Calculated properties

Calculations on Te replacing Sb (site 1 of 7) in In7GaAsSb7 (Cm) (1 in 21) with DFT-PBEsol yield a calculated E_gap (HOMO-LUMO) of 0.000 eV.
With r²SCAN+SOC, we obtain for Al4PAsSb2 (P3m1) (remark: doubtful: it includes the strain energy of another functional's geometry) a formation energy of -0.4 eV/atom.
Calculations on CrAu8Ag2 (P-1) with DFT-PBEsol (remark: not the ground state) yield a formation energy of 0.0 eV/atom.
With DFT-PBEsol, we obtain for a neutral In-on-Au antisite defect (site 4 of 5) in Au5In6Sb4 (P1) (30-atom cell, from the pure elements) an energy of formation of 0.9 eV.
Calculations on a (110)-oriented Ti4RuAg surface (P4/mmm) (4.2 Å film) with hybrid DFT (HSE06) yield a calculated bandgap of 0.0 eV.
With DFT (r2SCAN), we obtain for Li2BaCaP2 (P-3m1) a formation energy of -1.2 eV/atom.
With DFT (r2SCAN), we obtain for a (010)-oriented double perovskite Ca2FeOsO6 surface (11.0 Å film) a largest local magnetic moment (spin contribution) of 3.950 μ_B.
Calculations on a (010)-oriented double perovskite Sr2ScNbO6 surface (P21/c) (8.5 Å film) with hybrid DFT (HSE06) yield a surface energy γ of 1.2 J/m².
Calculations on La4H3FCl8 (Imm2) with SevenNet-0+D3(BJ) (machine-learned potential) (remark: doubtful: it relaxed to a cell whose proportions differ from the given one's by over 8%) yield a Hill-averaged shear modulus GH of 20.89 GPa, a Young's modulus E in the Hill approximation of 54.25 GPa, a highest zone-center phonon frequency of the computed cell of 1290 1/cm, a mixing enthalpy with respect to P63/mmc LaHCl2 and P63/mmc LaFCl2 of 6.648 meV/atom and a VRH Poisson's ratio of 0.298.
With DFT (LDA), we obtain for a neutral Y vacancy defect in MgYZn4 (P6/mmm) (36-atom cell) a near-Fermi-level density of states (DOS, window half-width ≈ 0.4 eV) of 0.468 states/eV per atom.
With DFT (r2SCAN), we obtain for a film with its surfaces parallel to the (110) planes of Ir4Zn5 (about 11 Å thick ({100} on the underlying cubic axes), with Cd for the outermost Zn) a near-Fermi-level density of states (DOS, window half-width ≈ 0.2 eV) of 0.834 states/eV per atom.
With optB88-vdW, we obtain for Ca2ZnSn (P4/mmm) a near-Fermi-level density of states (DOS, window half-width ≈ 0.4 eV) of 0.418 states/eV per atom.
With hybrid DFT (HSE06), we obtain for Ta replacing Sn in CaLa2SnO6 (R-3) (1 in 4) a calculated widest band gap in the vicinity of the Fermi level of 4.018 eV, a calculated E_gap (HOMO-LUMO) of 1.761 eV, a net spin magnetic moment per cell of 1 μ_B and a largest local magnetic moment (spin contribution) of 0.561 μ_B.
Calculations on a neutral N vacancy defect (site 6 of 8) in In6GaAlN8 (Pm) (32-atom cell, from the pure elements) with r²SCAN+rVV10 (remark: doubtful: it includes the strain energy of another functional's geometry) yield an energy of formation of 1.9 eV.
With DFT (r2SCAN), we obtain for Ga replacing In in BaInSnH (P3m1) (16.7% Ga) a calculated widest band gap in the vicinity of the Fermi level of 0.489 eV and a calculated E_gap (HOMO-LUMO) of 0.489 eV.
Calculations on a (001)-oriented V7Mo2 surface (C2/m) (8.5 Å film) with AM05 yield a near-Fermi-level density of states (DOS, window half-width ≈ 0.2 eV) of 1.421 states/eV per atom.